DFT results

compound	space group	system	functional	remark	result
quartz (SiO$_{2}$)	P3$_{2}$21	B$_\text{Si}$-H$_\text{i}$, charge -1, spin 1/2, about C1 symmetry, nucleus: B with 4 O at 1.46 to 1.47 Å, part of the defect, 2.69 Å from the atom with the most spin	HSE06	this charge is never the stable one; in a test radical the isotropic part was over 25% off the all-electron value	smallest-magnitude principal value of the ¹¹B hyperfine tensor -1.47 MHz; principal ¹¹B hyperfine coupling constant with the second-largest absolute value 1.47 MHz; ¹¹B hyperfine tensor eigenvalue of largest magnitude -2.22 MHz; core polarisation term of the ¹¹B isotropic HFCC 0.02 MHz
ClF3 adsorbed on chlorinated rutile TiO2(110), with 2.6 terminal Cl and 2.6 bridging Cl per nm²	-	coverage 0.87 per nm², reacted: split into F2Cl (on Cl) and F (on Ti), 1 Cl-F bond opened	ωB97M-V//r2SCAN+rVV10	not checked against measurements; depends on the slab's thickness; other products may be lower	adsorption energy with surface reaction, referenced to the gas-phase molecule (exothermic negative) -1.48 eV
monoclinic HfO2	P21/c	C on O's site next to Si on Hf's site, in its lowest form at each charge	HSE06	not checked against measurements	min eig(P$_{ij}$), elastic dipole tensor, q = -2, E$_{F}$ − E$_{VBM}$ = 0 (positive for expansion) -11.7 eV; second-largest principal value of the elastic dipole tensor P$_{ij}$ at q = -2 with the Fermi level at the valence band edge (positive sign for expansion) 5.1 eV; largest elastic dipole eigenvalue at charge -2, Fermi energy at the valence-band maximum (positive if the lattice expands) 16.6 eV
Al-terminated D022 Al3Nb(101) with a flat, clean surface	-	cut with its top layer 0.88 Å above the next (Al) layer, termination variant 1, primitive surface cell	r²SCAN	-	first-to-second-layer spacing relaxation, Δd$_{12}$ (contraction negative) -14.2 %
amorphous In-Ga-Zn oxide (In:Ga:Zn = 3:1:2)	-	H atom (neighbours Zn at 1.66 Å (which has 4 O), In at 1.98 Å (4 O); nearest O at 2.50 and 2.61 Å) at interstitial H (charge -1; as H on metal; nearest metals Zn at 1.7 Å, In at 2.0 Å, Ga at 2.9 Å, Zn at 2.9 Å and Zn at 3.2 Å)	r²SCAN	such values missed their lab check, which had only other elements; a learned potential made the glass; usually not the lowest form at this charge	²H quadrupole coupling constant C_Q 0.042 MHz; quadrupolar asymmetry 0.76
pristine TiN (100) facet	-	surface Ti atom (bonded to 5 N and H, and to C of the adsorbate; 0.1 Å below the adsorbate-free surface's top heavy atom) beside intact adsorbed GaEt3, 0.86 nm⁻² coverage	r2SCAN on r2SCAN+rVV10 geometries	-	Bader charge on Ti in the ground state 1.82 e; atoms-in-molecules (AIM) charge on Ti with the core vacancy present and its charge counted 1.44 e
one B atom on defective freestanding ML h-BN (single V_N)	-	TS geometry for translocation, relaxed defect not the same on both sides, one termed the upper side	r2SCAN+rVV10	changing places with one of the sheet's atoms may be far easier	height above the sheet's mid-plane 0.00 Å; B Bader charge 0.79 e; magnetic moment in the PAW sphere of B 0.00 μB; shortest distance from the guest B to the sheet's B 1.58 Å; maximum displacement of the membrane atoms 0.50 Å; distortion energy of the sheet 1.53 eV
oxygen vacancy in amorphous indium–gallium–zinc oxide (In:Ga:Zn atomic ratio 1:1:2)	-	realization no. 6 of the 162-atom cell	r²SCAN	a learned potential made the glass; not checked against measurements	average site energy over all O sites, referenced to the lowest-energy configuration found, q = +2, local relaxation only 1.47 eV; spread (standard deviation) of the site energies over all O sites in charge state +2, each locally relaxed 0.66 eV